r²SCAN run on Hf3Ti3N4 (R32), at 4 GPa finished: near-Fermi-level density of states (DOS, window half-width ≈ 0.2 eV) = 0.386 states/eV per atom
GGA-PBEsol run on SiO2 (#152), under biaxial strain of +3.6% in the (0001) plane, other dimensions fixed finished: total energy per atom referenced to zero strain = 7.386 meV per atom, ⟨σ∥⟩ (tension positive) = 2.378 GPa